{"formula": "gas-phase reaction MoHCl⁻ → MoH + Cl⁻", "xc": "ωB97M-V//ωB97X-D3(BJ)", "remark": "not checked against measurements", "D(0 K) [eV]": 2.12}
{"formula": "non-crystalline In–Ga–Zn oxide with [In]:[Ga]:[Zn] = 3:1:2", "case": "O atom (bonded to 1 In and 2 Zn; 2.31 Å from the defect) at interstitial H (charge -1; as a hydroxyl; nearest metals Zn at 2.4 Å, Zn at 2.4 Å, Zn at 2.6 Å, In at 2.6 Å and In at 2.7 Å)", "xc": "HSE06 on r2SCAN geometries", "remark": "such values missed their lab check; a learned potential made the glass; it may ionize in a larger cell; metals trap two of the electrons, and in HSE06 such forms are almost never as stable as charge +1", "¹⁷O quadrupole coupling constant (C_Q) [MHz]": 4.70}
{"formula": "amorphous Si₂₈B₂₄N₅₄C₈H₁₀ cell representing SiBCN with 8 at.% H", "case": "reaction Si-C + H2O → Si-OH + H-C of one molecule with one Si-C bond, for one 1.82 Å bond between the attacked Si (bound to 3 N, 1 C) and the leaving C (bound to 1 B, 2 Si, at 106° and 133° to the bond), selected for a low-energy transition state", "xc": "r2SCAN on r2SCAN+rVV10 geometries", "remark": "not checked against measurements; the glass is a bond-switching model; other bonds change too; this glass's gap and easiest reactions may be those of defects; counted from a lower form of the glass", "energy of the pre-reaction complex relative to the gas-phase molecule and the bare glass [eV]": -0.48}
{"formula": "the reaction TaI2* → TaI* + I* on Si-terminated TaSi2(10-12)", "xc": "rev-vdW-DF2", "remark": "this method puts whole depositions too far uphill; the surface itself rearranges", "reaction energy E_rxn, non-interacting separate adsorbates [eV]": -0.05}
{"formula": "pair of neutral O and Mn atoms in vacuum", "case": "energetically most favorable electronic state identified", "xc": "scalar-relativistic r2SCAN", "energy of the highest occupied orbital at an internuclear distance of 0.4 Å [eV]": -4.40, "energy of the highest occupied orbital at an internuclear distance of 0.45 Å [eV]": -4.03, "energy of the highest occupied orbital at an internuclear distance of 0.5 Å [eV]": -3.41, "energy of the highest occupied orbital at an internuclear distance of 0.6 Å [eV]": -3.15, "energy of the highest occupied orbital at an internuclear distance of 0.7 Å [eV]": -3.14, "energy of the highest occupied orbital at an internuclear distance of 0.8 Å [eV]": -3.28}
{"formula": "initially bare monoclinic ZrO2(-111), after replacing 6.8 O per nm² by 2 F each", "case": "1.33 nm² cell", "xc": "r2SCAN+rVV10", "mean net atomic charge (Bader) before modification, surface Zr that gains 1 added F neighbours [e]": 2.68, "average Bader charge on surface Zr atoms with 1 added F, after surface modification [e]": 2.70, "average backbond length to O before the modification for surface Zr bound to 1 of the added F (intact backbonds only) [Å]": 2.156, "mean Zr–O back-bond length after modification, intact back bonds of surface Zr bonded to 1 added F [Å]": 2.149}
{"formula": "gas-phase reaction NiO → Ni + O", "xc": "ωB97M(2)//PBE0-D3(BJ)", "remark": "not checked against measurements; a ground state's spin is unsure", "ΔH_298K of reaction [kJ/mol]": 437.8}
{"formula": "non-crystalline In–Ga–Zn oxide with [In]:[Ga]:[Zn] = 10:1:1", "case": "O atom (bonded to 4 In; 3.39 Å from the defect) (the higher in shift of 2 such) at an O vacancy (charge 0; the missing O was bonded to 3 In; nearest metals In at 1.7 Å, In at 2.1 Å, In at 2.1 Å, In at 3.1 Å and In at 3.6 Å)", "xc": "r²SCAN", "remark": "not checked against measurements; a learned potential made the glass; with the core hole its sign may differ", "initial-state contribution to the O 1s binding energy shift from the average over O atoms in the defect-free film [eV]": 0.16, "initial-state oxygen 1s core-electron binding energy minus that of the same atom without the defect [eV]": 0.03}
{"formula": "4H-SiC", "sg": "P63mc", "case": "Mg on Si's site next to a vacancy of C, on the hexagonal site of C and the quasi-cubic site of Si, net spin 0 μB at charge 0 and 1 μB at charge -1", "xc": "DD-r2SCAN", "remark": "such values missed their lab check", "vertical luminescence energy for conduction-band electron capture, initial defect charge 0 [eV]": 0.71, "vertical optical transition energy for electron ionization at q = -1 [eV]": 1.65, "vertical photoluminescence energy for hole capture at charge -1 [eV]": 1.85, "vertical hole photoionization energy of the defect in charge state 0 [eV]": 2.80}
{"formula": "bare TiN(100) surface", "case": "reaction MoO2Br2 → MoO2Br* + Br* at a full inhibitor layer of butanethiol (bound by BuSH → C4H9S* + ½ H2; 5.6 per nm²), in-plane cell area 1.78 nm², pressure of the gas 10 Pa", "xc": "transition-state theory on rev-vdW-DF2//r2SCAN+rVV10", "remark": "not checked against measurements; from a constrained structure, not a true saddle; other bonds change too; the inhibitors move aside, over an unknown barrier; the product can fall back, so it assumes a further step that takes 1 s; the reference layer relaxed to a lower form; the top may be a constrained point on the way into the layer; with estimated vibrations", "log10(r_net / s⁻¹) per site at 250 °C, competing reactions neglected": -14.2, "log10(r_net / s⁻¹) per site at 400 °C, competing reactions neglected": -11.2, "log10(r_net / s⁻¹) per site at 550 °C, competing reactions neglected": -10.4}
{"formula": "indium gallium oxide (amorphous, 1 In per 1 Ga)", "case": "Ga atom (bonded to 5 O; 3.61 Å from the defect) at interstitial H (charge -1; as H on metal; nearest metals Ga at 1.6 Å, Ga at 2.0 Å, Ga at 2.8 Å, In at 3.2 Å and In at 3.2 Å)", "xc": "HSE06 on r2SCAN geometries", "remark": "such values missed their lab check; a learned potential made the glass; usually not the lowest form at this charge", "C_Q(⁷¹Ga) [MHz]": 16.3}
{"formula": "the gas-phase dissociative electron attachment e⁻ + BeF → Be + F⁻", "xc": "CCSD(T)//ωB97X-D3(BJ)", "remark": "not checked against measurements", "thermodynamic threshold (T = 0 K) [eV]": 2.44}
{"formula": "gas-phase DEA reaction MoO₂Cl(NH₂) + e⁻ → MoOCl(NH₂) + O⁻", "xc": "PBE0-D3(BJ)//ωB97X-D3(BJ)", "remark": "not checked against measurements; a ground state's spin is unsure", "thermodynamic threshold (T = 0 K) [eV]": 4.89}
{"formula": "gas-phase dissociative ionization e⁻ + HfI(NMe2) → HfI⁺ + NMe2 + 2 e⁻", "xc": "PBE0-D3(BJ)//ωB97X-D3(BJ)", "remark": "not checked against measurements", "thermodynamic threshold (T = 0 K) [eV]": 10.86}
{"formula": "MoH2(cyclo[CCHCHCHCH])Cp adsorbed on Si-terminated hexagonal MoSi2(10-11)", "xc": "rev-vdW-DF2", "remark": "this method missed its lab check", "formation energy (reference species: Mo(s), CH₄(g), H₂(g)) [eV]": 9.52}
{"formula": "formation of rearranged As(CF₃)₂⁺ from As(CF₃)₃ by electron impact in the gas phase (other products: CF₃ + 2e⁻)", "xc": "PBE0-D3(BJ)//ωB97X-D3(BJ)", "remark": "not checked against measurements", "thermodynamic threshold (T = 0 K) [eV]": 11.49}
{"formula": "diamond cubic silicon", "sg": "No. 227", "case": "Zn_{Si}–Hᵢ complex, spin magnetic moments of 1 and 0 μB in charge states 0 and -1, respectively", "xc": "DD-r2SCAN", "remark": "from an extrapolated curve; such values missed their lab check", "Franck–Condon energy EFC in final charge state 0, from the ground-state geometry of initial charge state -1 [eV]": 0.10, "Huang–Rhys factor on the q = 0 potential energy surface, starting from the q = -1 structure": 4.4}
{"formula": "gaseous trichloro(methyl)silane (SiMeCl3)", "case": "Cl atom (bonded to Si; one of 3 alike), isolated molecule", "xc": "r2SCAN ΔSCF on r2SCAN+rVV10 geometries", "Cl 2p3/2 XPS binding energy on the vacuum scale with single-line experimental calibration [eV]": 206.28, "Cl 2p3/2 core-level shift with respect to H-bound Cl in gaseous HCl [eV]": -1.11, "initial-state contribution to the Cl 2p3/2 core-level shift relative to Cl bonded to H in gas-phase HCl [eV]": -0.01, "final-state contribution to the Cl 2p3/2 core-level shift relative to Cl bonded to H in gas-phase HCl [eV]": -1.10}
{"formula": "Cu₂Al₃", "sg": "No. 164", "case": "Cu_{Al}, Al site, Wyckoff position 2d", "xc": "RPBE + dilute-defect thermodynamics", "remark": "not checked against measurements; defects are too plentiful for the dilute model", "effective defect formation energy in the stoichiometric compound at low temperature [eV]": 0.23}
{"formula": "gaseous AgH", "case": "name: silver monohydride", "xc": "binary-encounter-Bethe (BEB) theory on Hartree-Fock orbitals with an ωB97M-V threshold", "remark": "not checked against measurements; Hartree-Fock's electronic state may differ from DFT's", "rate coefficient for ionization by electron impact (Maxwell–Boltzmann distribution, k_BT_e = 2 eV) [m³/s]": 2.5e-16, "rate coefficient for ionization by electron impact (Maxwell–Boltzmann distribution, k_BT_e = 3 eV) [m³/s]": 1.7e-15, "rate coefficient for ionization by electron impact (Maxwell–Boltzmann distribution, k_BT_e = 5 eV) [m³/s]": 9.3e-15, "rate coefficient for ionization by electron impact (Maxwell–Boltzmann distribution, k_BT_e = 10 eV) [m³/s]": 4.3e-14}
{"formula": "CaRh2Ge2", "sg": "I4/mmm", "case": "(111) top surface, current along [1-10], single crystal with fully diffuse surfaces", "xc": "r2SCAN + a Boltzmann size-effect model", "remark": "not checked against measurements; its bulk resistivity comes from a calculation that missed its lab check", "thin-film resistivity at 295 K and 5 nm thickness [μΩ cm]": 35.2, "thin-film resistivity at 295 K and 10 nm thickness [μΩ cm]": 26.3, "thin-film resistivity at 295 K and 20 nm thickness [μΩ cm]": 21.4}
{"formula": "gallium zinc oxide (amorphous, 5 Ga per 1 Zn)", "case": "O atom (bonded to 3 Ga and 1 Zn; 2.99 Å from the defect) at interstitial H (charge -1; as a hydroxyl; nearest metals Ga at 2.4 Å, Ga at 2.4 Å, Zn at 2.9 Å, Ga at 2.9 Å and Ga at 3.3 Å)", "xc": "HSE06 on r2SCAN geometries", "remark": "such values missed their lab check; a learned potential made the glass; metals trap two of the electrons, and in HSE06 such forms are almost never as stable as charge +1", "¹⁷O quadrupole coupling constant (C_Q) [MHz]": 2.80}
{"formula": "HfF₄(100) surface", "case": "reaction Hf(NH3)* + 4 F* → Hf vacancy + HfF4(NH3)(g) at a top Hf atom (originally bonded to 6 F), in-plane supercell area: 1.52 nm2", "xc": "r2SCAN+rVV10", "remark": "not checked against measurements", "desorption energy (E_des) of the etch product [eV]": 4.25}
{"formula": "a-TiO₂ with a surface OH coverage of 4.1 per nm²", "case": "reaction OH* + AcOH → OAc* + H2O (AcOH = acetic acid), 1.46 nm² periodic slab model", "xc": "r2SCAN+rVV10", "remark": "one patch of a glass that a learned potential made", "dTS(H–O) of the bond formed in the reaction [Å]": 1.12, "dTS(Ti–O) of the bond formed in the reaction [Å]": 3.07, "dTS(O–H) of the bond cleaved in the reaction [Å]": 1.32, "dTS(Ti–O) of the bond cleaved in the reaction [Å]": 2.03, "lower bound on the imaginary frequency of the transition state [cm⁻¹]": 153, "ZPE correction to the transition-state energy, relative to the separated reactants [eV]": -0.01}